Computed values

monoclinic HfO$_{2}$ (P2$_{1}$/c), Fe dopant on a Hf site, charge -2, spin 2, about C1 symmetry, nucleus: O with 2 Hf at 1.98 to 2.05 Å and 1 Fe at 2.09 Å, 2.09 Å from the atom with the most spin by r2SCAN on HSE06 geometries (remark: in a test radical the isotropic part was over 25% off the all-electron value) -> isotropic hyperfine interaction with the oxygen-17 nucleus -11.4 MHz, electron–nuclear dipolar coupling constant T for ¹⁷O (A∥ = A$_{iso}$ + 2T) -1.63 MHz
α-Al2O3 (R-3c), interstitial O next to interstitial O, charge -1, spin 1/2, about C1 symmetry, nucleus: O with 3 Al at 1.82 to 1.92 Å and 1 O at 1.90 Å, part of the defect, 1.9 Å from the atom with the most spin by r2SCAN on HSE06 geometries (remark: this charge is never the stable one; in a test radical the isotropic part was over 25% off the all-electron value) -> isotropic hyperfine interaction with the oxygen-17 nucleus -76.6 MHz, electron–nuclear dipolar coupling constant T for ¹⁷O (A∥ = A$_{iso}$ + 2T) -76.3 MHz
wurtzite ZnO (P63mc), Cu on Zn's site next to a vacancy of Zn, charge -2, spin 1/2, about Cs symmetry, nucleus: O with 3 Zn at 1.95 to 1.96 Å and 1 Cu at 2.08 Å, 2.08 Å from the atom with the most spin, mean of 2 alike by DD-PBE0 on HSE06 geometries -> isotropic hyperfine interaction with the oxygen-17 nucleus -23.5 MHz, electron–nuclear dipolar coupling constant T for ¹⁷O (A∥ = A$_{iso}$ + 2T) -7.46 MHz, ¹⁷O NQCC 0.74 MHz, atomic spin population (Voronoi partitioning) 0.038 electrons
α-quartz SiO$_{2}$ (P3$_{2}$21), As-F pair (As$_{Si}$–F$_{i}$), charge +1, spin 1/2, about C1 symmetry, nucleus: O with 2 Si at 1.65 Å, 1.93 Å from the atom with the most spin by r2SCAN on HSE06 geometries (remark: in a test radical the isotropic part was over 25% off the all-electron value) -> isotropic hyperfine interaction with the oxygen-17 nucleus -129 MHz, electron–nuclear dipolar coupling constant T for ¹⁷O (A∥ = A$_{iso}$ + 2T) -69.6 MHz
HfSiO4 (I41/amd), vacancy of Hf, charge -3, spin 1/2, about Cs symmetry, nucleus: O with 1 Si at 1.69 Å and 1 Hf at 2.35 Å, with the most spin by DD-PBE0 on HSE06 geometries (remark: this charge is never the stable one) -> isotropic hyperfine interaction with the oxygen-17 nucleus -40.3 MHz, electron–nuclear dipolar coupling constant T for ¹⁷O (A∥ = A$_{iso}$ + 2T) -132 MHz, ¹⁷O NQCC -14.9 MHz, atomic spin population (Voronoi partitioning) 0.893 electrons
InGaZnO4 (P2/m), interstitial O, Ga and Zn ordered in rows, charge +1, spin 1/2, about Cs symmetry, nucleus: O with 1 Zn at 2.00 Å and 3 In at 2.15 to 2.18 Å, 3.8 Å from the atom with the most spin, mean of 2 alike by r2SCAN on HSE06 geometries (remark: the state is in doubt; in a test radical the isotropic part was over 25% off the all-electron value) -> isotropic hyperfine interaction with the oxygen-17 nucleus -6.64 MHz, electron–nuclear dipolar coupling constant T for ¹⁷O (A∥ = A$_{iso}$ + 2T) -6.85 MHz
c-In$_{2}$O$_{3}$, Mg-vacancy pair (Mg$_{In}$–V$_{In}$), charge 0, spin 1, on the In site with 6 O at a mean 2.18 Å and the In site with 6 O at a mean 2.19 Å, about C1 symmetry, nucleus: O with 1 O at 1.21 Å, with the most spin by r2SCAN on HSE06 geometries (remark: in a test radical the isotropic part was over 25% off the all-electron value) -> isotropic hyperfine interaction with the oxygen-17 nucleus -57.3 MHz, electron–nuclear dipolar coupling constant T for ¹⁷O (A∥ = A$_{iso}$ + 2T) 43.1 MHz
monoclinic ZrO$_{2}$ (P2$_{1}$/c), C at an interstitial site, charge -1, spin 1/2, about C1 symmetry, nucleus: O with 1 C at 1.40 Å and 3 Zr at 2.12 to 2.34 Å, 1.4 Å from the atom with the most spin by DD-PBE0 on HSE06 geometries (remark: this charge is never the stable one) -> isotropic hyperfine interaction with the oxygen-17 nucleus -14.1 MHz, electron–nuclear dipolar coupling constant T for ¹⁷O (A∥ = A$_{iso}$ + 2T) -24.4 MHz, ¹⁷O NQCC -4.49 MHz, atomic spin population (Voronoi partitioning) 0.140 electrons
rutile GeO$_{2}$ (P4$_{2}$/mnm), Ge vacancy, charge -3, spin 1/2, about C1 symmetry, nucleus: O with 3 Ge at 1.87 to 1.91 Å, 2.67 Å from the atom with the most spin by HSE -> isotropic hyperfine interaction with the oxygen-17 nucleus -3.41 MHz, electron–nuclear dipolar coupling constant T for ¹⁷O (A∥ = A$_{iso}$ + 2T) -3.37 MHz, ¹⁷O NQCC 7.65 MHz, EFG asymmetry (V$_{xx}$ − V$_{yy}$)/V$_{zz}$ 0.14, atomic spin population (Voronoi partitioning) 0.016 electrons, local s-channel spin population (PAW-sphere projection) 0.001 electrons
monoclinic HfZrO$_{4}$ (Pc), Cu dopant on a Hf site, polar orthorhombic phase, Hf and Zr in alternate (001) planes, charge +2, spin 3/2, about C1 symmetry, nucleus: O with 1 Zr at 2.22 Å, 1 Hf at 2.25 Å and 1 O at 2.50 Å, with the most spin by DD-PBE0 on HSE06 geometries (remark: a lower, rearranged state exists) -> isotropic hyperfine interaction with the oxygen-17 nucleus -15.4 MHz, electron–nuclear dipolar coupling constant T for ¹⁷O (A∥ = A$_{iso}$ + 2T) -42.7 MHz, ¹⁷O NQCC -15.1 MHz, atomic spin population (Voronoi partitioning) 0.908 electrons
Si2N2O (Cmc21), Al on Si's site next to interstitial H, charge +1, spin 1/2, about C1 symmetry, nucleus: O with 2 Si at 1.61 to 1.65 Å, 2.68 Å from the atom with the most spin by PBEsol on HSE06 geometries -> isotropic hyperfine interaction with the oxygen-17 nucleus 0.20 MHz, electron–nuclear dipolar coupling constant T for ¹⁷O (A∥ = A$_{iso}$ + 2T) -4.67 MHz, ¹⁷O NQCC -4.82 MHz, atomic spin population (Voronoi partitioning) 0.026 electrons
β-Si$_{3}$N$_{4}$, Ge-O pair (Ge$_{Si}$–O$_{N}$), charge 0, spin 1/2, on the N site with 3 Si at a mean 1.73 Å, about Cs symmetry, nucleus: O with 2 Si at 1.64 Å, part of the defect, 3.21 Å from the atom with the most spin by DD-PBE0 on HSE06 geometries (remark: this charge is never the stable one) -> isotropic hyperfine interaction with the oxygen-17 nucleus 0.33 MHz, electron–nuclear dipolar coupling constant T for ¹⁷O (A∥ = A$_{iso}$ + 2T) -0.13 MHz, ¹⁷O NQCC -5.65 MHz, atomic spin population (Voronoi partitioning) 0.000 electrons
tetragonal SrTiO$_{3}$, Cu dopant on a Ti site, charge -2, spin 1/2, about C1 symmetry, nucleus: O with 1 Ti at 1.86 Å, 1 Cu at 1.98 Å and 4 Sr at 2.69 to 2.78 Å, 1.98 Å from the atom with the most spin, mean of 2 alike by HSE (remark: some of the distortion may be the host's own) -> isotropic hyperfine interaction with the oxygen-17 nucleus -50.3 MHz, electron–nuclear dipolar coupling constant T for ¹⁷O (A∥ = A$_{iso}$ + 2T) -9.92 MHz, ¹⁷O NQCC -2.22 MHz, EFG asymmetry (V$_{xx}$ − V$_{yy}$)/V$_{zz}$ 0.07, atomic spin population (Voronoi partitioning) 0.056 electrons, local s-channel spin population (PAW-sphere projection) 0.006 electrons
periclase (MgO), vacancy-H pair (V$_{Mg}$–H$_{i}$), charge 0, spin 1/2, about C4v symmetry, nucleus: O with 6 Mg at 2.08 to 2.15 Å, 2.94 Å from the atom with the most spin, mean of 4 alike by HSE (remark: HSE06, which gave the structure, may spread the hole too far) -> isotropic hyperfine interaction with the oxygen-17 nucleus -2.18 MHz, electron–nuclear dipolar coupling constant T for ¹⁷O (A∥ = A$_{iso}$ + 2T) -5.03 MHz, ¹⁷O NQCC -0.72 MHz, EFG asymmetry (V$_{xx}$ − V$_{yy}$)/V$_{zz}$ 0.61, atomic spin population (Voronoi partitioning) 0.027 electrons, local s-channel spin population (PAW-sphere projection) 0.001 electrons
cubic Y$_{2}$O$_{3}$, interstitial O, charge +1, spin 1/2, about C1 symmetry, nucleus: O with 4 Y at 2.26 to 2.37 Å, 3.75 Å from the atom with the most spin by DD-PBE0 on HSE06 geometries -> isotropic hyperfine interaction with the oxygen-17 nucleus -2.10 MHz, electron–nuclear dipolar coupling constant T for ¹⁷O (A∥ = A$_{iso}$ + 2T) -2.38 MHz, ¹⁷O NQCC -0.66 MHz, atomic spin population (Voronoi partitioning) 0.012 electrons
beta-Ga2O3 (C2/m), interstitial N, charge +1, spin 1, about Cs symmetry, nucleus: O with 3 Ga at 1.84 to 1.92 Å, 2.69 Å from the atom with the most spin, mean of 2 alike by DD-PBE0 on HSE06 geometries -> isotropic hyperfine interaction with the oxygen-17 nucleus -9.54 MHz, electron–nuclear dipolar coupling constant T for ¹⁷O (A∥ = A$_{iso}$ + 2T) -2.29 MHz, ¹⁷O NQCC 6.83 MHz, atomic spin population (Voronoi partitioning) 0.028 electrons